- reaction [Ga(H2O)6]³⁺ + I⁻ ⇌ [GaI(H2O)5]²⁺ + H2O in aqueous solution: LC-ωPBE-D3(BJ)/SMD//B3LYP-D4 with no outer waters (remark: the same calculation in ωB97M-V/SMD missed its lab check; the method's mean absolute error on like measurements is 8.8 log units) log10 of the binding constant at 25 °C 5.3
- solution-phase equilibrium NH3 + [Sn(NH3)3(H2O)2]²⁺ ⇌ [Sn(NH3)4]²⁺ + 2 H2O (solvent: water): ωB97M-V/SMD//B3LYP-D4 with 12 explicit outer waters (remark: this method missed its lab check; the method's mean absolute error on like measurements is 1.8 log units) log10 of the binding constant at 25 °C 0.6, standard Gibbs energy of reaction at 25 °C -3.2 kJ/mol
- solution equilibrium [Bi(H2O)8]^3+ + C2H4NO2^- <=> [Bi(C2H5NO2)(OH)(H2O)3]^2+ + 4 H2O with water as the solvent, ligand, in any protonation state: glycinate: ωB97M-V/C-PCM//B3LYP-D4 with no outer waters (remark: the same calculation in ωB97M-V/SMD missed its lab check) log10 of the binding constant at 25 °C 26.8
- complex formation step NH3 + [Mo(H2O)6]³⁺ ⇌ [Mo(NH3)(H2O)5]³⁺ + H2O in aqueous medium: ωB97M-V/C-PCM//B3LYP-D4 with no outer waters (remark: the same calculation in ωB97M-V/SMD missed its lab check) log10 of the binding constant at 25 °C 9.6